Calculated properties

Compound & System & Method & Remark & Result \\
\hline
the aqueous cleavage of the Si-O bond of Si(OH)F2-OSiH3 (a cluster model of SiO2) by F⁻ & 4 further explicit waters, etchant at 1 mol/L, associative path & DLPNO-CCSD(T)/CBS//B3LYP-D4 plus ωB97M-V/SMD solvation & this method missed its lab check; in ωB97M-V/SMD it lies below a neighboring minimum, so is no barrier from that side; the vibrations don't confirm a saddle & Gibbs energy of the first transition state relative to the separated reactants (Si-F forms, 25 °C) 15.3 kJ/mol \\
aqueous cleavage of the Si-O bond of SiH2(SiH3)-OH (a cluster model of silicon) by acid hydrolysis with H3O⁺ & associative pathway, 3 additional explicit waters, etchant concentration 1 mol/L & ωB97M-V/C-PCM//B3LYP-D4 & this method missed its lab check; in ωB97M-V/SMD it lies below a neighboring minimum, so is no barrier from that side; probably too high, as the hydronium must stay beside the bond & Gibbs energy of the first transition state relative to the separated reactants (Si-O forms and H transfer, 25 °C) 38.3 kJ/mol; Gibbs energy of the second transition state relative to the separated reactants (Si-O breaks and H transfer, 25 °C) 45.4 kJ/mol \\
aqueous oxidation of the Si-Si bond of SiH-Si under the dimer of a nine-atom cage cut from Si(100) and capped with H (a cluster model of silicon) by peracetic acid & stepwise oxidative pathway, 1 M etchant, 3 added explicit waters & ωB97M-V/SMD//B3LYP-D4 & this method missed its lab check; no saddle was found, so a constrained structure stands in for it & Gibbs energy of the first transition state relative to the separated reactants (Si-O forms, 25 °C) 88.0 kJ/mol \\
acetolysis of the Si-N bond of the silicon nitride cluster model SiF$_{3}$-N(SiH$_{3}$)$_{2}$ by acetic acid in aqueous solution & associative pathway, 3 additional explicit waters, etchant concentration 1 mol/L & r2SCAN-D4/SMD//B3LYP-D4 & this method missed its lab check; no saddle was found, so a constrained structure stands in for it & Gibbs energy of the first transition state relative to the separated reactants (Si-O forms, 25 °C) 32.5 kJ/mol \\
aqueous oxidation of the Si-Ge bond of Si(OH)-Ge at a corner of a ten-atom cage cut from silicon and capped with H, as on a (111) face, with Si elsewhere (a cluster model of SiGe) by H2O2 & stepwise oxidative pathway, 1 M etchant, 3 added explicit waters & ωB97M-V/C-PCM//B3LYP-D4 & this method missed its lab check; in ωB97M-V/SMD it lies below a neighboring minimum, so is no barrier from that side & Gibbs energy of the first transition state relative to the separated reactants (Si-O forms and H transfer, 25 °C) 73.3 kJ/mol \\
the aqueous cleavage of the Ge-O bond of Ge(OH)3-OSiH3 (a cluster model of SiGe's oxide) by water & 1 further explicit water, in pure water, associative path & r2SCAN-D4/SMD//B3LYP-D4 & this method missed its lab check; in ωB97M-V/SMD it lies below a neighboring minimum, so is no barrier from that side & Gibbs energy of the first transition state relative to the separated reactants (Ge-O forms, 25 °C) 27.1 kJ/mol \\
the aqueous cleavage of the Ga-P bond of Ga(OH)2(H2O)-PH2 (a cluster model of GaP) by HBr & 3 further explicit waters, etchant at 1 mol/L, its parts already together, a path on which the metal first binds the new group & r2SCAN-D4/SMD//B3LYP-D4 & this method missed its lab check; the vibrations don't confirm a saddle; includes the metal's uptake of water; the metal may hold too few waters & Gibbs energy of the first transition state relative to the separated reactants (Ga-Br forms, 25 °C) -17.2 kJ/mol \\
Si-N bond-breaking reaction in wet etching of silicon nitride (modeled as a Si(NH$_{2}$)$_{2}$F-NHSiH$_{3}$ cluster) by aqueous HF$_{2}$⁻ with NH$_{4}$⁺ & associative reaction path, 1 M etchant as a preformed complex, 3 added explicit waters & r2SCAN-D4/SMD//B3LYP-D4 & this method missed its lab check; in ωB97M-V/SMD it lies below a neighboring minimum, so is no barrier from that side & Gibbs energy of the first transition state relative to the separated reactants (Si-F forms, 25 °C) 18.4 kJ/mol \\
cleavage of the Zr–O bond by the oxygen atom of NH$_{2}$OH in a Zr(OH)$_{3}$-OZr(OH)$_{3}$ cluster representing ZrO$_{2}$ in water & 3 additional explicit water molecules, 1 M etchant, pathway in which the metal first binds the incoming group & ωB97M-V/SMD//B3LYP-D4 & this method missed its lab check; in ωB97M-V/SMD it lies below a neighboring minimum, so is no barrier from that side; includes the metal's uptake of water; the metal may hold too few waters; forms with a further bridge, which can be much lower, were left out & Gibbs energy of the first transition state relative to the separated reactants (Zr-O forms and H transfer, 25 °C) -52.1 kJ/mol \\
aqueous cleavage of the Si-Si bond of SiF-Si at a corner of a ten-atom cage cut from silicon and capped with H, as on a (111) face (a cluster model of silicon) by acid hydrolysis with H3O⁺ & associative pathway, 3 additional explicit waters, etchant concentration 1 mol/L & PBE0-D3(BJ)/SMD//B3LYP-D4 & this method missed its lab check; probably too high, as the hydronium must stay beside the bond & Gibbs energy of the first transition state relative to the separated reactants (Si-O forms and H transfer, 25 °C) 119.2 kJ/mol; Gibbs energy of the first intermediate relative to the separated reactants (adduct, 25 °C) 115.0 kJ/mol; Gibbs energy of the second intermediate relative to the separated reactants (with the bond broken and a new group on the center, 25 °C) 162.1 kJ/mol; Gibbs energy of the product complex relative to the separated reactants (25 °C) -13.8 kJ/mol \\
Si–Si oxidation by HO$_{2}$⁻(aq) in silicon modeled as the SiF$_{3}$-SiH$_{3}$ cluster & stepwise oxidative pathway, 1 M etchant, 3 added explicit waters & ωB97M-V/SMD//B3LYP-D4 & this method missed its lab check & Gibbs energy of the first transition state relative to the separated reactants (Si-O forms and 2 H transfers, 25 °C) 30.1 kJ/mol; Gibbs energy of the first intermediate relative to the separated reactants (adduct, 25 °C) -65.2 kJ/mol; Gibbs energy of the second transition state relative to the separated reactants (Si-O forms and 3 H transfers, 25 °C) 1.0 kJ/mol; Gibbs energy of the second intermediate relative to the separated reactants (adduct, 25 °C) -36.7 kJ/mol; Gibbs energy of the third intermediate relative to the separated reactants (adduct, 25 °C) -57.1 kJ/mol \\
reaction of Sn(CH$_{3}$)(OH)$_{2}$-OSn(OH)$_{2}$CH$_{3}$ with HF$_{2}$⁻ in water breaking the Sn-O bond (cluster model of a tin-oxo resist) & 3 additional explicit water molecules, 1 M etchant, pathway in which the metal first binds the incoming group & ωB97M-V/C-PCM//B3LYP-D4 & this method missed its lab check; in ωB97M-V/SMD it lies below a neighboring minimum, so is no barrier from that side; includes the metal's uptake of water; the metal may hold too few waters; forms with a further bridge, which can be much lower, were left out & Gibbs energy of the first transition state relative to the separated reactants (Sn-F forms and H transfer, 25 °C) -16.7 kJ/mol \\
Ge–Si bond oxidation by aqueous H$_{2}$O$_{2}$/HF in the GeH(SiH$_{3}$)$_{2}$-SiH$_{3}$ cluster model of SiGe & 3 additional explicit water molecules, 1 M preassociated etchant, stepwise oxidation & ωB97M-V/SMD//B3LYP-D4 & this method missed its lab check; no saddle was found, so a constrained structure stands in for it & Gibbs energy of the first transition state relative to the separated reactants (Si-O forms and H transfer, 25 °C) 112.8 kJ/mol \\
the aqueous cleavage of the Ge-Ge bond of GeH(GeH3)(OH)-GeH3 (a cluster model of germanium) by water (helped by NH3) & 3 further explicit waters, etchant at 1 mol/L, associative path & PBE0-D3(BJ)/SMD//B3LYP-D4 & this method missed its lab check; in ωB97M-V/SMD it lies below a neighboring minimum, so is no barrier from that side & Gibbs energy of the first transition state relative to the separated reactants (Ge-O forms and H transfer, 25 °C) 49.5 kJ/mol \\
Si–C bond-breaking reaction of SiF$_{3}$-C(SiH$_{3}$)$_{3}$ (a cluster modeling SiC or SiCO) with HF$_{2}$⁻ in water & associative pathway, 3 additional explicit waters, etchant concentration 1 mol/L & ωB97M-V/SMD//B3LYP-D4 & this method missed its lab check; no saddle was found, so a constrained structure stands in for it & Gibbs energy of the first transition state relative to the separated reactants (Si-F forms, 25 °C) 34.4 kJ/mol; Gibbs energy of the third transition state relative to the separated reactants (Si-C breaks, 25 °C) 77.8 kJ/mol \\
H$_{2}$O$_{2}$ attack on the Ge-O bond of Ge(OH)$_{3}$-OH in water, with the O-O bond of H$_{2}$O$_{2}$ kept intact & associative pathway, 3 additional explicit waters, etchant concentration 1 mol/L & ωB97M-V/C-PCM//B3LYP-D4 & this method missed its lab check; in ωB97M-V/SMD it lies below a neighboring minimum, so is no barrier from that side & Gibbs energy of the first transition state relative to the separated reactants (Ge-O forms and H transfer, 25 °C) 45.7 kJ/mol \\
Si–H bond cleavage in the silicon cluster model Si(SiH$_{3}$)F$_{2}$-H by NH$_{2}$O⁻ in aqueous solution & associative pathway, 3 additional explicit waters, etchant concentration 1 mol/L & DLPNO-CCSD(T)/CBS//B3LYP-D4 plus ωB97M-V/SMD solvation & this method missed its lab check; in ωB97M-V/SMD it lies below a neighboring minimum, so is no barrier from that side & Gibbs energy of the first transition state relative to the separated reactants (Si-O forms and H transfer, 25 °C) 27.2 kJ/mol \\
OH⁻-mediated Si–O bond scission in the SiO$_{2}$ model cluster SiF$_{3}$-OSiH$_{3}$ in water & associative path, 1 extra explicit water, 1 M etchant & ωB97M-V/C-PCM//B3LYP-D4 & this method missed its lab check; no saddle was found, so a constrained structure stands in for it; with so few waters the separated reactants lie too high, so the etchant seems too reactive & Gibbs energy of the first transition state relative to the separated reactants (Si-O forms and H transfer, 25 °C) 31.7 kJ/mol \\
HF$_{2}$⁻-mediated In–O bond scission in the In$_{2}$O$_{3}$ model cluster In(OH)F(H$_{2}$O)-OIn(OH)$_{2}$(H$_{2}$O) in water & 3 additional explicit water molecules, 1 M etchant, pathway in which the metal first binds the incoming group & ωB97M-V/C-PCM//B3LYP-D4 & this method missed its lab check; includes the metal's uptake of water; the metal may hold too few waters; forms with a further bridge, which can be much lower, were left out & Gibbs energy of the first transition state relative to the separated reactants (In-F forms, 25 °C) -76.2 kJ/mol; Gibbs energy of the first intermediate relative to the separated reactants (with the bond whole and a new group other than water on the metal, 25 °C) -122.9 kJ/mol; Gibbs energy of the second transition state relative to the separated reactants (In-F forms, 25 °C) -86.3 kJ/mol; Gibbs energy of the second intermediate relative to the separated reactants (with the bond whole and a new group other than water on the metal, 25 °C) -134.2 kJ/mol; Gibbs energy of the third transition state relative to the separated reactants (In-O breaks, 25 °C) -85.5 kJ/mol \\
reaction of the F⁻ anion with SiF$_{3}$–OSiH$_{3}$ (model compound for SiO$_{2}$) that cleaves the Si–O linkage in water & associative path, 1 extra explicit water, 1 M etchant & LC-ωPBE-D3(BJ)/SMD//B3LYP-D4 & this method missed its lab check; no saddle was found, so a constrained structure stands in for it; with so few waters the separated reactants lie too high, so the etchant seems too reactive & Gibbs energy of the first transition state relative to the separated reactants (Si-O forms and H transfer, 25 °C) 30.4 kJ/mol \\
the aqueous cleavage of the Mo-O bond of MoO2(OH)-OMoO2OH (a cluster model of MoO3) by H3PO4 & 3 further explicit waters, etchant at 1 mol/L, a path on which the metal first binds the new group & PBE0-D3(BJ)/SMD//B3LYP-D4 & this method missed its lab check; includes the metal's uptake of water; the metal may hold too few waters; forms with a further bridge, which can be much lower, were left out & Gibbs energy of the first transition state relative to the separated reactants (Mo-O forms and H transfer, 25 °C) 18.4 kJ/mol; Gibbs energy of the intermediate relative to the separated reactants (with the bond whole and a new group other than water on the metal, 25 °C) -16.3 kJ/mol; Gibbs energy of the second transition state relative to the separated reactants (Mo-O breaks, 25 °C) 15.2 kJ/mol; Gibbs energy of the product complex relative to the separated reactants (25 °C) 1.2 kJ/mol \\
cleavage of the Hf–O bond by H$_{3}$PO$_{4}$ in water for the Hf(OH)$_{3}$-OHf(OH)$_{3}$ cluster model of HfO$_{2}$ & microsolvated with 1 extra explicit H₂O, c(etchant) = 1 mol L⁻¹, new group adds to the metal first & PBE0-D3(BJ)/SMD//B3LYP-D4 & this method missed its lab check; in ωB97M-V/SMD it lies below a neighboring minimum, so is no barrier from that side; includes the metal's uptake of water; the metal may hold too few waters; forms with a further bridge, which can be much lower, were left out & Gibbs energy of the first transition state relative to the separated reactants (Hf-O forms, 25 °C) -50.7 kJ/mol \\
attack of aqueous F⁻, accompanied by NH$_{4}$⁺, on SiGe (modeled by the GeH$_{3}$-SiH$_{3}$ cluster) with rupture of the Ge–Si bond & 3 additional explicit water molecules, 1 M preassociated etchant, direct pathway without adduct formation & DLPNO-CCSD(T)/CBS//B3LYP-D4 plus ωB97M-V/SMD solvation & this method missed its lab check; no saddle was found, so a constrained structure stands in for it & Gibbs energy of the first transition state relative to the separated reactants (Ge-F forms and Ge-Si breaks, 25 °C) 173.8 kJ/mol; Gibbs energy of the second transition state relative to the separated reactants (Ge-O forms, 25 °C) 177.0 kJ/mol \\
the aqueous cleavage of the Si-O bond of SiF3-OSiH3 (a cluster model of SiO2) by HF2⁻ & no further explicit waters, etchant at 1 mol/L, associative path & ωB97M-V/C-PCM//B3LYP-D4 & this method missed its lab check; no saddle was found, so a constrained structure stands in for it; with so few waters the separated reactants lie too high, so the etchant seems too reactive & Gibbs energy of the first transition state relative to the separated reactants (Si-F forms, 25 °C) 19.5 kJ/mol \\
aqueous cleavage of the Si-H bond of Si(OSiH3)(SiH3)2-H (a cluster model of silicon's native oxide) by F⁻ with NH4⁺ & associative reaction path, 1 M etchant as a preformed complex, 3 added explicit waters & LC-ωPBE-D3(BJ)/SMD//B3LYP-D4 & this method missed its lab check; no saddle was found, so a constrained structure stands in for it & Gibbs energy of the first transition state relative to the separated reactants (Si-F forms, 25 °C) 54.6 kJ/mol \\
the aqueous cleavage of the Ge-Ge bond of Ge(OGeH3)2(GeH3)-GeH3 (a cluster model of germanium under its native oxide) by HF2⁻ & 3 further explicit waters, etchant at 1 mol/L, direct path with no adduct & PBE0-D3(BJ)/SMD//B3LYP-D4 & this method missed its lab check; no saddle was found, so a constrained structure stands in for it & Gibbs energy of the first transition state relative to the separated reactants (Ge-F forms and Ge-Ge breaks, 25 °C) 119.5 kJ/mol \\
the aqueous cleavage of the Si-Ge bond of SiH(GeH3)(OH)-GeH3 (a cluster model of SiGe) by F⁻ with NH4⁺ & 3 further explicit waters, etchant at 1 mol/L, its parts already together, associative path & r2SCAN-D4/SMD//B3LYP-D4 & this method missed its lab check; no saddle was found, so a constrained structure stands in for it & Gibbs energy of the first transition state relative to the separated reactants (Si-F forms, 25 °C) 34.9 kJ/mol \\
aqueous oxidation of the Si-As bond of SiH2(OH)-AsH2 (a cluster model of arsenic-doped silicon) by H2O2 with HCl & 3 additional explicit water molecules, 1 M preassociated etchant, stepwise oxidation & ωB97M-V/SMD//B3LYP-D4 & this method missed its lab check; no saddle was found, so a constrained structure stands in for it & Gibbs energy of the first transition state relative to the separated reactants (Si-O forms, 25 °C) 49.3 kJ/mol \\
the aqueous cleavage of the Si-Si bond of SiF3-SiH(SiH3)2 (a cluster model of silicon) by F⁻ & 3 further explicit waters, etchant at 1 mol/L, associative path & DLPNO-CCSD(T)/CBS//B3LYP-D4 plus ωB97M-V/SMD solvation & this method missed its lab check; no saddle was found, so a constrained structure stands in for it & Gibbs energy of the first transition state relative to the separated reactants (Si-F forms, 25 °C) 33.1 kJ/mol \\
the aqueous cleavage of the Si-Ge bond of SiF3-Ge(SiH3)3 (a cluster model of SiGe) by OH⁻ & 3 further explicit waters, etchant at 1 mol/L, associative path & ωB97M-V/C-PCM//B3LYP-D4 & this method missed its lab check; no saddle was found, so a constrained structure stands in for it & Gibbs energy of the first transition state relative to the separated reactants (Si-O forms and H transfer, 25 °C) 38.6 kJ/mol \\
SiHF$_{2}$-SiH$_{3}$ + OH⁻ + N(CH$_{3}$)$_{4}$⁺ (aqueous Si–Si cleavage, Si cluster model) & associative reaction path, 1 M etchant as a preformed complex, 3 added explicit waters & PBE0-D3(BJ)/SMD//B3LYP-D4 & this method missed its lab check; no saddle was found, so a constrained structure stands in for it & Gibbs energy of the first transition state relative to the separated reactants (Si-O forms, 25 °C) 28.7 kJ/mol \\
NH$_{3}$-assisted Ge-Si hydrolysis step in aqueous etching of SiGe (modeled by the GeH(SiH$_{3}$)(OH)-SiH$_{3}$ cluster) & associative pathway, 3 additional explicit waters, etchant concentration 1 mol/L & r2SCAN-D4/SMD//B3LYP-D4 & this method missed its lab check; in ωB97M-V/SMD it lies below a neighboring minimum, so is no barrier from that side & Gibbs energy of the first transition state relative to the separated reactants (Ge-O forms and H transfer, 25 °C) 35.8 kJ/mol \\